Simulation summary

Ba3 In1 Sn8 in P3m1
functional: DFT-r2SCAN
ħω_p: 2.29 eV
√⟨v_F²⟩: 4.63 ×10⁵ m/s
ρ_0λ product: 48.6 ×10⁻¹⁶ Ω m²
ħω_p,min: 2.10 eV
max. plasma freq.: 2.63 eV
ρ_0λ along the best axis: 39.2 ×10⁻¹⁶ Ω m²

Co6 Y1 Zn6 in Immm
functional: DFT-r2SCAN
ħω_p: 4.02 eV
√⟨v_F²⟩: 5.48 ×10⁵ m/s
ρ_0λ product: 19.0 ×10⁻¹⁶ Ω m²
ħω_p,min: 3.33 eV
max. plasma freq.: 5.09 eV
ρ_0λ along the best axis: 13.4 ×10⁻¹⁶ Ω m²

InGa2Ge2 in I4/mmm
functional: DFT-r2SCAN
ħω_p: 5.81 eV
√⟨v_F²⟩: 9.56 ×10⁵ m/s
ρ_0λ product: 15.2 ×10⁻¹⁶ Ω m²
ħω_p,min: 4.39 eV
max. plasma freq.: 6.40 eV
ρ_0λ along the best axis: 12.9 ×10⁻¹⁶ Ω m²

Al1 Co2 Zr6 in Immm
functional: DFT-r2SCAN
ħω_p: 1.53 eV
√⟨v_F²⟩: 1.51 ×10⁵ m/s
ρ_0λ product: 34.4 ×10⁻¹⁶ Ω m²
ħω_p,min: 1.43 eV
max. plasma freq.: 1.65 eV
ρ_0λ along the best axis: 30.9 ×10⁻¹⁶ Ω m²

YCu2Al in P63/mmc
functional: DFT-r2SCAN
ħω_p: 4.93 eV
√⟨v_F²⟩: 5.29 ×10⁵ m/s
ρ_0λ product: 12.0 ×10⁻¹⁶ Ω m²
ħω_p,min: 3.66 eV
max. plasma freq.: 5.45 eV
ρ_0λ along the best axis: 10.5 ×10⁻¹⁶ Ω m²

Ga1 In3 Y4 in P4/mmm
functional: DFT-r2SCAN
ħω_p: 3.56 eV
√⟨v_F²⟩: 5.37 ×10⁵ m/s
ρ_0λ product: 24.1 ×10⁻¹⁶ Ω m²
ħω_p,min: 2.98 eV
max. plasma freq.: 3.82 eV
ρ_0λ along the best axis: 21.4 ×10⁻¹⁶ Ω m²

NbVAl in Imma
functional: DFT-r2SCAN
ħω_p: 3.01 eV
√⟨v_F²⟩: 2.70 ×10⁵ m/s
ρ_0λ product: 16.2 ×10⁻¹⁶ Ω m²
ħω_p,min: 2.60 eV
max. plasma freq.: 3.40 eV
ρ_0λ along the best axis: 12.9 ×10⁻¹⁶ Ω m²

Y3Ir2 in R-3c
functional: DFT-r2SCAN
ħω_p: 2.87 eV
√⟨v_F²⟩: 4.06 ×10⁵ m/s
ρ_0λ product: 25.5 ×10⁻¹⁶ Ω m²
ħω_p,min: 2.83 eV
max. plasma freq.: 2.97 eV
ρ_0λ along the best axis: 24.2 ×10⁻¹⁶ Ω m²

B6 Ce1 Co12 in R-3m
functional: DFT-r2SCAN
ħω_p: 2.44 eV
√⟨v_F²⟩: 2.20 ×10⁵ m/s
ρ_0λ product: 21.9 ×10⁻¹⁶ Ω m²
ħω_p,min: 2.02 eV
max. plasma freq.: 2.63 eV
ρ_0λ along the best axis: 20.8 ×10⁻¹⁶ Ω m²

Nb6 Pd1 Ta5 in Immm
functional: DFT-r2SCAN
ħω_p: 5.46 eV
√⟨v_F²⟩: 4.56 ×10⁵ m/s
ρ_0λ product: 8.18 ×10⁻¹⁶ Ω m²
ħω_p,min: 4.91 eV
max. plasma freq.: 6.37 eV
ρ_0λ along the best axis: 6.34 ×10⁻¹⁶ Ω m²

Ca1 Ni5 Sc4 in P4/mmm
functional: DFT-r2SCAN
ħω_p: 4.88 eV
√⟨v_F²⟩: 5.02 ×10⁵ m/s
ρ_0λ product: 10.9 ×10⁻¹⁶ Ω m²
ħω_p,min: 3.49 eV
max. plasma freq.: 5.44 eV
ρ_0λ along the best axis: 8.96 ×10⁻¹⁶ Ω m²

As2 C2 Hf1 V3 in P3m1
functional: DFT-r2SCAN
ħω_p: 3.01 eV
√⟨v_F²⟩: 3.82 ×10⁵ m/s
ρ_0λ product: 21.8 ×10⁻¹⁶ Ω m²
ħω_p,min: 2.99 eV
max. plasma freq.: 3.03 eV
ρ_0λ along the best axis: 21.5 ×10⁻¹⁶ Ω m²

Al3 Au6 La2 in R-3c
functional: DFT-r2SCAN
ħω_p: 2.43 eV
√⟨v_F²⟩: 3.06 ×10⁵ m/s
ρ_0λ product: 28.1 ×10⁻¹⁶ Ω m²
ħω_p,min: 2.26 eV
max. plasma freq.: 2.76 eV
ρ_0λ along the best axis: 23.3 ×10⁻¹⁶ Ω m²

Au1 Pd1 Pt2 Sc4 in R-3m
functional: DFT-r2SCAN
ħω_p: 5.37 eV
√⟨v_F²⟩: 6.01 ×10⁵ m/s
ρ_0λ product: 10.8 ×10⁻¹⁶ Ω m²
ħω_p,min: 5.31 eV
max. plasma freq.: 5.40 eV
ρ_0λ along the best axis: 10.7 ×10⁻¹⁶ Ω m²

Al5 Ba1 Mg7 in Imm2
functional: DFT-r2SCAN
ħω_p: 4.85 eV
√⟨v_F²⟩: 6.90 ×10⁵ m/s
ρ_0λ product: 15.4 ×10⁻¹⁶ Ω m²
ħω_p,min: 3.90 eV
max. plasma freq.: 5.83 eV
ρ_0λ along the best axis: 11.6 ×10⁻¹⁶ Ω m²

Hf1 Mg2 N6 Nb3 in C2/m
functional: DFT-r2SCAN
ħω_p: 3.35 eV
√⟨v_F²⟩: 3.95 ×10⁵ m/s
ρ_0λ product: 19.0 ×10⁻¹⁶ Ω m²
ħω_p,min: 2.26 eV
max. plasma freq.: 4.25 eV
ρ_0λ along the best axis: 12.7 ×10⁻¹⁶ Ω m²

Ag6 F1 Se2 in C2/m
functional: DFT-r2SCAN
ħω_p: 2.30 eV
√⟨v_F²⟩: 4.84 ×10⁵ m/s
ρ_0λ product: 47.4 ×10⁻¹⁶ Ω m²
ħω_p,min: 1.63 eV
max. plasma freq.: 2.77 eV
ρ_0λ along the best axis: 32.8 ×10⁻¹⁶ Ω m²

Au2 Ba8 Pt3 in C2/m
functional: DFT-r2SCAN
ħω_p: 1.55 eV
√⟨v_F²⟩: 2.83 ×10⁵ m/s
ρ_0λ product: 61.8 ×10⁻¹⁶ Ω m²
ħω_p,min: 1.28 eV
max. plasma freq.: 1.78 eV
ρ_0λ along the best axis: 49.3 ×10⁻¹⁶ Ω m²

Ag1 In3 Pt4 Sr2 in P-4m2
functional: DFT-r2SCAN
ħω_p: 4.06 eV
√⟨v_F²⟩: 6.08 ×10⁵ m/s
ρ_0λ product: 19.2 ×10⁻¹⁶ Ω m²
ħω_p,min: 4.06 eV
max. plasma freq.: 4.07 eV
ρ_0λ along the best axis: 18.7 ×10⁻¹⁶ Ω m²

Pd5 Sn1 Ti6 in Immm
functional: DFT-r2SCAN
ħω_p: 3.39 eV
√⟨v_F²⟩: 2.82 ×10⁵ m/s
ρ_0λ product: 13.2 ×10⁻¹⁶ Ω m²
ħω_p,min: 3.20 eV
max. plasma freq.: 3.59 eV
ρ_0λ along the best axis: 12.8 ×10⁻¹⁶ Ω m²

Mn1 Pd3 Sn1 in C2/c
functional: DFT-r2SCAN
ħω_p: 4.11 eV
√⟨v_F²⟩: 5.41 ×10⁵ m/s
ρ_0λ product: 16.6 ×10⁻¹⁶ Ω m²
ħω_p,min: 3.19 eV
max. plasma freq.: 5.17 eV
ρ_0λ along the best axis: 11.1 ×10⁻¹⁶ Ω m²

Ir1 La1 Ti1 in P4/nmm
functional: DFT-r2SCAN
ħω_p: 4.31 eV
√⟨v_F²⟩: 3.51 ×10⁵ m/s
ρ_0λ product: 10.0 ×10⁻¹⁶ Ω m²
ħω_p,min: 4.10 eV
max. plasma freq.: 4.69 eV
ρ_0λ along the best axis: 8.56 ×10⁻¹⁶ Ω m²

Au3 La1 Pt2 in Imm2
functional: DFT-r2SCAN
ħω_p: 2.39 eV
√⟨v_F²⟩: 4.87 ×10⁵ m/s
ρ_0λ product: 45.3 ×10⁻¹⁶ Ω m²
ħω_p,min: 2.18 eV
max. plasma freq.: 2.54 eV
ρ_0λ along the best axis: 40.8 ×10⁻¹⁶ Ω m²

Co3 La6 Te1 in P21/m
functional: DFT-r2SCAN
ħω_p: 1.73 eV
√⟨v_F²⟩: 2.18 ×10⁵ m/s
ρ_0λ product: 38.8 ×10⁻¹⁶ Ω m²
ħω_p,min: 1.27 eV
max. plasma freq.: 2.26 eV
ρ_0λ along the best axis: 25.6 ×10⁻¹⁶ Ω m²

ErMg2 in P63/mmc
functional: DFT-r2SCAN
ħω_p: 3.43 eV
√⟨v_F²⟩: 3.68 ×10⁵ m/s
ρ_0λ product: 16.0 ×10⁻¹⁶ Ω m²
ħω_p,min: 3.27 eV
max. plasma freq.: 3.51 eV
ρ_0λ along the best axis: 15.3 ×10⁻¹⁶ Ω m²

Pd3Pt3Cu2 in Pmmm
functional: DFT-r2SCAN
ħω_p: 6.28 eV
√⟨v_F²⟩: 4.75 ×10⁵ m/s
ρ_0λ product: 6.74 ×10⁻¹⁶ Ω m²
ħω_p,min: 6.00 eV
max. plasma freq.: 6.56 eV
ρ_0λ along the best axis: 6.35 ×10⁻¹⁶ Ω m²

Au2 Ba1 Zn2 in P4/nmm
functional: DFT-r2SCAN
ħω_p: 4.53 eV
√⟨v_F²⟩: 6.54 ×10⁵ m/s
ρ_0λ product: 16.8 ×10⁻¹⁶ Ω m²
ħω_p,min: 3.68 eV
max. plasma freq.: 4.90 eV
ρ_0λ along the best axis: 14.4 ×10⁻¹⁶ Ω m²

Tl3ScCr2Se6 in C2/m
functional: DFT-r2SCAN
ħω_p: 0.56 eV
√⟨v_F²⟩: 2.75 ×10⁵ m/s
ρ_0λ product: 477 ×10⁻¹⁶ Ω m²
ħω_p,min: 0.38 eV
max. plasma freq.: 0.71 eV
ρ_0λ along the best axis: 308 ×10⁻¹⁶ Ω m²

Gd1 Ir1 Os1 Si2 in I-4m2
functional: DFT-r2SCAN
ħω_p: 4.24 eV
√⟨v_F²⟩: 6.19 ×10⁵ m/s
ρ_0λ product: 17.5 ×10⁻¹⁶ Ω m²
ħω_p,min: 3.72 eV
max. plasma freq.: 5.13 eV
ρ_0λ along the best axis: 12.0 ×10⁻¹⁶ Ω m²

Ag12 Al5 Sr2 in R-3m
functional: DFT-r2SCAN
ħω_p: 4.05 eV
√⟨v_F²⟩: 6.81 ×10⁵ m/s
ρ_0λ product: 21.9 ×10⁻¹⁶ Ω m²
ħω_p,min: 3.92 eV
max. plasma freq.: 4.30 eV
ρ_0λ along the best axis: 20.4 ×10⁻¹⁶ Ω m²

Cr2 Mo3 V2 in C2/m
functional: DFT-r2SCAN
ħω_p: 4.62 eV
√⟨v_F²⟩: 5.58 ×10⁵ m/s
ρ_0λ product: 13.5 ×10⁻¹⁶ Ω m²
ħω_p,min: 3.58 eV
max. plasma freq.: 5.50 eV
ρ_0λ along the best axis: 9.63 ×10⁻¹⁶ Ω m²

Li3CmBi2 in P-3m1
functional: DFT-r2SCAN
ħω_p: 0.86 eV
√⟨v_F²⟩: 4.45 ×10⁵ m/s
ρ_0λ product: 320 ×10⁻¹⁶ Ω m²
ħω_p,min: 0.78 eV
max. plasma freq.: 1.01 eV
ρ_0λ along the best axis: 283 ×10⁻¹⁶ Ω m²